Computed values

At the HSE06-D3(BJ)//r2SCAN+rVV10 level, the reaction O-H* + SiHMe3 → O-SiMe3* + H2 (first ligand exchange) on (101) face of α-cristobalite (SiO2) bearing 4.9 single silanols (≡Si–OH) per square nanometre (calculated in a cell of 1.63 square nanometers) shows a computed E_LUMO − E_HOMO of the thin slab before the step (surface states counted) of 7.75 eV, a vacuum-aligned highest occupied eigenvalue of the initial slab of -9.19 eV, a pre-reaction slab LUMO (vs. vacuum) of -1.44 eV, a computed transition-state bandgap of the thin slab with surface states included of 6.57 eV, a computed band gap of the thin slab after the reaction step (surface states included, any gas-phase product removed) of 6.86 eV and an ε_HOMO of the product slab relative to the vacuum level after removal of any volatile product of -8.06 eV. At the HSE06-D3(BJ)//r2SCAN+rVV10 level, the reaction O-H* + SnMe(NMe2)3 → O-SnMe(NMe2)2* + HNMe2 (first ligand exchange) on InGaZnO4 (amorphous, OH coverage 6.9 nm⁻²) (calculated in a cell of 1.16 square nanometers) (remark: one patch of a glass that a learned potential made) shows a computed E_LUMO − E_HOMO of the thin slab before the step (surface states counted) of 3.00 eV, a vacuum-aligned highest occupied eigenvalue of the initial slab of -6.69 eV, a pre-reaction slab LUMO (vs. vacuum) of -3.68 eV, a computed band gap of the thin slab after the reaction step (surface states included, any gas-phase product removed) of 1.89 eV, an ε_HOMO of the product slab relative to the vacuum level after removal of any volatile product of -5.22 eV and a slab LUMO energy relative to vacuum after the reaction step (any gaseous product removed) of -3.33 eV. At the HSE06-D3(BJ)//r2SCAN+rVV10 level, the etch step *Ga + *NH2 + HBr(g) → *Ga-Br + NH3(g) (HBr turning NH2 into NH3; once the site has reacted with 1 HBr) on GaN(10-10) with all top-layer Ga and N atoms singly terminated by OH and H, respectively (computational cell spanning 0.99 nm² in the surface plane) shows a computed thin-slab energy gap before the reaction step, taking surface states into account of 3.83 eV, a pre-reaction highest occupied energy level of the slab with respect to vacuum of -7.50 eV and an E_LUMO (slab, before reaction, vs. vacuum) of -3.68 eV. According to HSE06-D3(BJ)//r2SCAN+rVV10, the etch step (*Ge)2(*GeBr)GeBr + HF(g) → (*Ge)2GeBrF + *GeHBr (HF breaking the Ge-Ge dimer bond) on germanium (100) surface in the 2×1 reconstruction with one bromine atom at each end of every dimer (computational cell spanning 1.28 nm² in the surface plane) (remark: its k-points omit Γ, so the gap may be too wide) has a computed thin-slab energy gap before the reaction step, taking surface states into account of 1.64 eV, a pre-reaction highest occupied energy level of the slab with respect to vacuum of -6.29 eV, an E_LUMO (slab, before reaction, vs. vacuum) of -4.66 eV, a computed transition-state bandgap of the thin slab with surface states of 1.65 eV and a computed bandgap of the thin slab with surface states in the adsorbed-product configuration of 1.65 eV. At the HSE06-D3(BJ)//r2SCAN+rVV10 level, the etch step *GaBr + HBr(g) → *GaBr-Br + H (on 1 As), where Br is shared with Ga (HBr splitting its H-Br bond; once the site has reacted with 1 HBr) on clean (110) facet of In0.5Ga0.5As (computational cell spanning 1.46 nm² in the surface plane) (remark: its k-points omit Γ, so the gap may be too wide; the alloy is an ordered stand-in) shows a computed thin-slab energy gap before the reaction step, taking surface states into account of 2.00 eV, a pre-reaction highest occupied energy level of the slab with respect to vacuum of -5.77 eV, an E_LUMO (slab, before reaction, vs. vacuum) of -3.77 eV and a computed bandgap of the thin slab with surface states in the adsorbed-product configuration of 1.96 eV. At the r2SCAN+rVV10 level, the reaction O-AlMeCl* + O → O-AlCl(CH2)* + OH (hydrogen abstraction by a radical; following O-H* + AlMe2Cl → O-AlMeCl* + CH4; the grafted Al is bonded to one O and two OH of the surface) on hydroxylated α-Al2O3(0001) (15.3 bridging OH nm⁻²) (calculated in a cell of 1.37 square nanometers) shows a computed E_LUMO − E_HOMO of the thin slab before the step (surface states counted) of 4.95 eV, a computed transition-state bandgap of the thin slab with surface states included of 1.52 eV and a computed band gap of the thin slab after the reaction step (surface states included, any gas-phase product removed) of 2.91 eV. At the HSE06-D3(BJ)//r2SCAN+rVV10 level, the etch step (*N)2Si(OH)2 + H2O(g) → (*N)Si(OH)3 + *NH (H2O breaking the Si-N back bond; once the site has reacted with 1 H2O) on a-Si3N4 surface model with 4.3 NH2 sites and 4.3 NH sites per nm² (at the silicon atom that originally has 1.65 and 1.66 Å Si-O bonds and 1.74 and 1.74 Å Si-N bonds, losing the 1.74 Å bond, 1.16 nm² per cell) (remark: its edge-sharing tetrahedra may be unusually reactive; one patch of a glass that a learned potential made; one site of one small amorphous model; the surface is metastable, as it has a lower form) shows a computed bandgap of the thin slab with surface states in the adsorbed-product configuration of 4.56 eV. According to HSE06-D3(BJ)//r2SCAN+rVV10, the etch step *InBr2 + HBr(g) → *InBr2-Br + H (on 1 Br), where Br is shared with In (HBr splitting its H-Br bond; once the site has reacted with 2 HBr) on clean (111) face of In2O3 in the bixbyite structure (computational cell spanning 1.78 nm² in the surface plane) (remark: the reference surface relaxed to a lower form; the site starts with other ligands than the equation's) has a computed thin-slab energy gap before the reaction step, taking surface states into account of 2.36 eV, a pre-reaction highest occupied energy level of the slab with respect to vacuum of -7.08 eV, an E_LUMO (slab, before reaction, vs. vacuum) of -4.72 eV and a computed transition-state bandgap of the thin slab with surface states of 2.37 eV. According to HSE06-D3(BJ)//r2SCAN+rVV10, the reaction Si2H6(g) → SiH3* + SiH3* (dissociative adsorption) at the two atoms of one dimer (bare As and bare As) on β phase of the c(4×4) reconstruction of clean AlAs(001) (the block's centre dimer, cell area 1.28 nm²) (remark: its k-points omit Γ, so the gap may be too wide; other bonds change too) has a computed post-reaction bandgap of the thin slab with surface states included and the products still adsorbed of 1.17 eV. According to HSE06-D3(BJ)//r2SCAN+rVV10, the reaction Bi(CH3)3(g) → Bi(CH3)2* + CH3* (dissociative adsorption; Bi(CH3)2 goes to the In atom and CH3 to the P atom) at the two atoms of one dimer (bare In and bare P) on clean InP(001)-2×4 reconstruction with mixed dimers (calculated in a cell of 2.77 square nanometers) (remark: its k-points omit Γ, so the gap may be too wide) has a computed E_LUMO − E_HOMO of the thin slab before the step (surface states counted) of 1.69 eV, a vacuum-aligned highest occupied eigenvalue of the initial slab of -4.76 eV, a pre-reaction slab LUMO (vs. vacuum) of -3.08 eV, a computed transition-state bandgap of the thin slab with surface states included of 1.29 eV and a computed post-reaction bandgap of the thin slab with surface states included and the products still adsorbed of 1.64 eV. According to HSE06-D3(BJ)//r2SCAN+rVV10, the etch step (*Si)3SiBr + NH3(g) → (*Si)3Si(NH2) + HBr(g) (NH3 replacing Br) on Si(111):Br (1 Br per top Si) (computational cell spanning 1.15 nm² in the surface plane) (remark: its k-points omit Γ, so the gap may be too wide) has a computed thin-slab energy gap before the reaction step, taking surface states into account of 1.71 eV, a pre-reaction highest occupied energy level of the slab with respect to vacuum of -6.01 eV, an E_LUMO (slab, before reaction, vs. vacuum) of -4.29 eV, a computed band gap E_g of the thin slab after reaction (surface states included, any gas-phase product removed) of 1.71 eV, a position of the slab's highest occupied electronic level after the step and loss of any gaseous product (vacuum level set to zero) of -5.84 eV and a lowest unoccupied energy level of the slab relative to vacuum after the reaction step and removal of any gaseous product of -4.13 eV. At the HSE06-D3(BJ)//r2SCAN+rVV10 level, the reaction SiH2Cl2(g) + NH2* → NH(SiH2Cl)* + HCl(g) (exchange with a surface group; the two bonds swap partners) at a surface Al atom on otherwise clean AlN(10-10) (a neighbouring N bears H, 1.23 nm² cell) (remark: its k-points omit Γ, so the gap may be too wide; the reference surface relaxed to a lower form; the surface rearranged as it relaxed) shows a computed E_LUMO − E_HOMO of the thin slab before the step (surface states counted) of 3.81 eV, a vacuum-aligned highest occupied eigenvalue of the initial slab of -5.61 eV, a pre-reaction slab LUMO (vs. vacuum) of -1.80 eV, a computed band gap of the thin slab after the reaction step (surface states included, any gas-phase product removed) of 4.04 eV, an ε_HOMO of the product slab relative to the vacuum level after removal of any volatile product of -6.22 eV and a slab LUMO energy relative to vacuum after the reaction step (any gaseous product removed) of -2.19 eV.